Computed values

- CuBiO3 (Pnma): DFT-PBEsol lowest zone-center optical phonon frequency (negative if imaginary) 46.24 cm-1
- BaRhSbO6 (No. 149), point defect S_O, 16.7% S: DFT-PBEsol total spin moment per cell 2 μ_B, largest on-site spin moment 0.804 μ_B
- SrPb2Te3 (P-3m1), (11-20) surface, 6.9 Å film: r2SCAN+rVV10 ionisation energy 4.37 eV
- La2Ag3CuAl4 intermetallic (No. 115), point defect La_Al⁰ (site 1 of 3), 40-atom cell, from the pure elements: vdW-DF (remark: doubtful: it includes the strain energy of another functional's geometry) ΔEf 1.68 eV